DFT results

formula; symmetry; theory; result
triclinic manganese palladium arsenide MnPd3As2; No. 2; r2SCAN; "Mn 3d PDOS at E_F (states/eV/Mn atom) 0.56; Pd 4d PDOS at E_F (states/eV/Pd atom) 0.39; As 4s PDOS at E_F (states/eV/As atom) 0.068; As 4p PDOS at E_F (states/eV/As atom) 0.51"
rhombohedral Sc-Zr-Ni compound ScZr3Ni8; No. 160; r2SCAN; "Sc 3d PDOS at E_F (states/eV/Sc atom) 0.51; Zr 4d PDOS at E_F (states/eV/Zr atom) 0.77; Ni 3d PDOS at E_F (states/eV/Ni atom) 0.54"
tetragonal Sr-Ag-Zn compound SrAg2Zn2; No. 139; r2SCAN; "Sr 4d PDOS at E_F (states/eV/Sr atom) 0.72; Ag 4d PDOS at E_F (states/eV/Ag atom) 0.036; Zn 3d PDOS at E_F (states/eV/Zn atom) 0.004"
tetragonal ordered ZrTe0.5Se0.5; No. 99; r2SCAN; "Zr 4d PDOS at E_F (states/eV/Zr atom) 0.98; Te 5s PDOS at E_F (states/eV/Te atom) 0.006; Te 5p PDOS at E_F (states/eV/Te atom) 0.090; Se 4p PDOS at E_F (states/eV/Se atom) 0.052"
hexagonal Lu2NS; No. 194; r2SCAN; "Lu 5d PDOS at E_F (states/eV/Lu atom) 0.57; Lu 4f PDOS at E_F (states/eV/Lu atom) 0.004; N 2p PDOS at E_F (states/eV/N atom) 0.058; S 3p PDOS at E_F (states/eV/S atom) 0.060"
NpSi; Cmcm; r2SCAN; "Np 6d PDOS at E_F (states/eV/Np atom) 0.62; Np 5f PDOS at E_F (states/eV/Np atom) 0.49; Si 3p PDOS at E_F (states/eV/Si atom) 0.20"
YbCuGe; P63/mmc; r2SCAN; "Yb 5d PDOS at E_F (states/eV/Yb atom) 0.48; Yb 4f PDOS at E_F (states/eV/Yb atom) 3.25; Cu 3d PDOS at E_F (states/eV/Cu atom) 0.21; Ge 4s PDOS at E_F (states/eV/Ge atom) 0.013; Ge 4p PDOS at E_F (states/eV/Ge atom) 0.71"
monoclinic Sc6Sb2AsSe3; No. 12; r2SCAN; "Sc 3d PDOS at E_F (states/eV/Sc atom) 0.73; Sb 5s PDOS at E_F (states/eV/Sb atom) 0.004; Sb 5p PDOS at E_F (states/eV/Sb atom) 0.094; As 4s PDOS at E_F (states/eV/As atom) 0.003; As 4p PDOS at E_F (states/eV/As atom) 0.038; Se 4p PDOS at E_F (states/eV/Se atom) 0.057"
orthorhombic Lu-Ni-Sn compound Lu6Ni2Sn; No. 71; r2SCAN; "Lu 5d PDOS at E_F (states/eV/Lu atom) 0.69; Lu 4f PDOS at E_F (states/eV/Lu atom) 0.002; Ni 3d PDOS at E_F (states/eV/Ni atom) 0.27; Sn 5s PDOS at E_F (states/eV/Sn atom) 0.025; Sn 5p PDOS at E_F (states/eV/Sn atom) 0.16"
orthorhombic Y-Sc-Zn compound YScZn; No. 62; r2SCAN; "Y 4d PDOS at E_F (states/eV/Y atom) 0.26; Sc 3d PDOS at E_F (states/eV/Sc atom) 0.34; Zn 3d PDOS at E_F (states/eV/Zn atom) 0.007"
orthorhombic Nb-W-Fe compound Nb14WFe; No. 65; r2SCAN; "Nb 4d PDOS at E_F (states/eV/Nb atom) 0.99; W 5d PDOS at E_F (states/eV/W atom) 0.62; Fe 3d PDOS at E_F (states/eV/Fe atom) 1.04"
tetragonal Zr-Au-In compound Zr2AuIn; No. 139; r2SCAN; "Zr 4d PDOS at E_F (states/eV/Zr atom) 1.08; Au 5d PDOS at E_F (states/eV/Au atom) 0.15; In 5s PDOS at E_F (states/eV/In atom) 0.019; In 5p PDOS at E_F (states/eV/In atom) 0.32"